Simulation summary

Experimentally, AlAsO4 (P3121) has a formation enthalpy of -1431.1 kJ/mol (298.15 K). We ran r2SCAN+rVV10 on aluminum arsenate (I4̄, no. 82) and found that its ΔE_f is -2.18 eV per atom. We ran r2SCAN+rVV10 on Rb3(PF6)2I (R-3c) and found that its ΔE_f is -2.91 eV per atom. When Li4ZnP2 (R3m) is calculated with DFT-r2SCAN, the ΔE_f is -0.71 eV per atom. When NbNCl₂ (Imm2, no. 44) is calculated with r2SCAN+rVV10, the ΔE_f is -1.11 eV per atom. We ran DFT-r2SCAN on Mg₃V₂Al₁₈ (Fd3̄m, no. 227) and found that its ΔE_f is -0.15 eV per atom. We ran DFT-r2SCAN on silver tetraiodomercurate (P2₁, no. 4) and found that its ΔE_f is -0.32 eV per atom. We ran r2SCAN+rVV10 on CuBO2 (R-3m) and found that its ΔE_f is -1.18 eV per atom. We ran r2SCAN+rVV10 on ZrCuSiAs (P4/nmm, no. 129) and found that its ΔE_f is -0.70 eV per atom. We ran DFT-r2SCAN on ordered Na₀.₅Li₀.₅I (Pmn2₁, no. 31) and found that its ΔE_f is -1.40 eV per atom. When ThBeSi (P6̄m2, no. 187) is calculated with r2SCAN+rVV10, the ΔE_f is -0.68 eV per atom. We ran DFT-r2SCAN on cubic perovskite cesium magnesium fluoride and found that its ΔE_f is -3.46 eV per atom. We ran vdW-DF3-opt2 on ilmenite-type magnesium metastannate (R3̄, no. 148) and found that its ΔE_f is -2.27 eV per atom. We ran DFT (LDA) on AlMoO4 (C2/m) and found that its ΔE_f is -2.77 eV per atom. We ran DFT-r2SCAN on Li₂MgPb₃ (P3̄m1, no. 164) and found that its ΔE_f is -0.25 eV per atom. When KMgP (P6₃/mmc, no. 194) is calculated with r2SCAN+rVV10, the ΔE_f is -0.66 eV per atom. We ran r2SCAN+rVV10 on K₂PtAs₂ (Cmcm, no. 63) and found that its ΔE_f is -0.42 eV per atom.